First-principles data

crystal, space group, system, method, remark, result
GeSi2O6, C2, +3% shear deformation between [010] and [100], PET-OMat-S (machine-learned potential), -, lowest optical phonon at the zone centre (negative if imaginary) 120.6 cm⁻¹
Sn, I-43d, -, LDA, -, density of states within about 0.2 eV of the Fermi level 0.566 states/eV per atom
Pb2LuAsO6, P4/mmm, pressure: 10 GPa, r²SCAN, -, change in volume -5.742 %
CdHgSeTe, P3m1, -, Stillinger-Weber (force field), without LO-TO splitting, top optical phonon 223 cm-1
Pb2HfTiO6, I4mm, -, PBEsol, without LO-TO splitting, top optical phonon 807 cm-1
NbScS4, I-4, -, MACE-MPA-0 (machine-learned potential), without LO-TO splitting, top optical phonon 406 cm-1
H2HgSnO4, Pmc21, "+2% biaxial strain in the (001) plane, other dimensions held", r²SCAN, -, calculated band gap 0.58 eV
tetragonal SnK2Br6, -, -, PW91, doubtful: it includes the strain energy of another functional's geometry, energy relative to the Fm-3m structure -9.45 meV/atom